Calculated properties

Compound	Space group	System	Method	Remark	Result
rhombohedral TiGaO3	R3c, rhombohedral	-	LDA	-	average DOS within approximately ±0.4 eV of the Fermi level 0.564 states/eV per atom; spin polarization near EF 74.33 %; highest spin moment of any atom 0.737 μB
(001)-oriented monoclinic Ni3In2Sb2 surface	C2/m, monoclinic	t_film = 5.0 Å	r2SCAN	-	average DOS within approximately ±0.2 eV of the Fermi level 0.593 states/eV per atom
Lu2LaYB16	Pm	-	PBE	-	average DOS within approximately ±0.4 eV of the Fermi level 0.114 states/eV per atom
tetragonal InGaAl2P4	P-4m2, tetragonal	-	mBJ	-	calculated width of the largest electronic gap close to EF 2.388 eV; calculated HOMO-LUMO energy gap ΔEHL 2.388 eV
rhombohedral ordered Ge0.25Sn0.375Si0.375	R3m, rhombohedral	-	PBEsol	doubtful: the cell and its end members may not have kept one structure	ΔH_mix relative to GeSi3 (R3m) and GeSn3 (R3m) 93.35 meV/atom
tetragonal PbCaZr2O6	I-42m, tetragonal	-	SevenNet-l3i5+D3(BJ) (machine-learned potential)	-	formation energy -2.87 eV atom⁻¹
monoclinic ordered SnS1.5Se0.5	Cm, monoclinic	2D sheet, 2L	LDA	-	calculated bandgap energy 0.88 eV
Hf2InC MAX phase	P63/mmc, hexagonal	-	vdW-DF-cx	-	average DOS within approximately ±0.4 eV of the Fermi level 0.277 states/eV per atom